Computed values

Within r2SCAN+rVV10, Im-3m Nb(110) on Fm-3m Li2Se(111) is found to have a shortest interatomic distance across the interface of 2.75 Å and an interface dipole barrier of 2.54 eV.

F-43m CdS(100) on Fm-3m NaBr(100) was studied in r2SCAN+rVV10 with HSE06 band edges, where its VBO (CdS relative to NaBr) equals 1.38 eV and its CBO (CdS relative to NaBr) equals -1.85 eV.

Within r2SCAN+rVV10, MoSeTe on PdSe2 is found to have a binding energy per unit area of 16.4 meV Å⁻², a d_interlayer of 3.51 Å and an interfacial dipole step ΔV of -0.152 eV.

P63/mmc GaS(0001) on P42/mnm TiO2(100) was studied in r2SCAN+rVV10 with HSE06 band edges, where its VBO (GaS relative to TiO2) equals 2.29 eV and its CBO (GaS relative to TiO2) equals 1.19 eV.

Fm-3m LaN(100) on I-43d Bi4Ge3O12(100) was studied in r2SCAN+rVV10, where its interface separation energy equals 1.44 J/m², its shortest interatomic distance across the interface equals 1.81 Å and its interface dipole barrier equals -1.91 eV.

Within HSE06 + spin-orbit coupling, the InxGa1−xSb (x = 0.1875)–In0.1875Al0.8125As0.1875Sb0.8125 heterointerface on GaSb(001) is found to have a CBO (In0.1875Al0.8125As0.1875Sb0.8125 relative to In0.1875Ga0.8125Sb) of 0.543 eV, a VBO (In0.1875Ga0.8125Sb relative to In0.1875Al0.8125As0.1875Sb0.8125) of 0.489 eV and a computed band gap of In0.1875Ga0.8125Sb of 0.425 eV.

Within r2SCAN+rVV10, P6/mmm YCu5(10-10) on Pm-3m BaSnO3(100) (remark: this method failed a lab check: work of separation) is found to have an interface separation energy of 3.34 J/m².

Within r2SCAN+rVV10 with HSE06 band edges, VN(100) (Fm-3m) on top of ZnSe(100) (F-43m) (remark: this method failed a lab check: a barrier's change between two metals on one substrate) is found to have an n-type Schottky barrier of 0.985 eV and a p-type Schottky barrier of 1.36 eV.

Within r2SCAN+rVV10 with HSE06 band edges, the GdTaO4(010) (P2/c)/SrWO4(112) (I41/a) heterojunction (remark: 4f levels left out) is found to have a VBO (GdTaO4 relative to SrWO4) of 0.256 eV and a CBO (GdTaO4 relative to SrWO4) of -0.0913 eV.

TiSi2(010) (Cmcm) on top of SiO2(110) (I-42d) was studied in r2SCAN+rVV10 with HSE06 band edges (remark: this method failed a lab check: a barrier's change between two metals on one substrate), where its n-type Schottky barrier equals 2.53 eV and its p-type Schottky barrier equals 5.30 eV.

manganese iron silicide (Mn2Fe3Si) in P63/mmc (partner: Zn(0001), face: (1 0 3)) was studied in r2SCAN, where its W_adh with Zn(0001) (DFT, r²SCAN) equals 2.42 J/m².

Within r2SCAN+rVV10, monolayer GaS on Tl(0001) is found to have an ideal work of separation (unrelaxed) of 0.331 J/m², an out-of-plane spacing between the 2D layer and the electrode of 3.18 Å, a contact work function of 3.62 eV and a vacuum level change (sheet-covered minus bare surface) of 0.238 eV.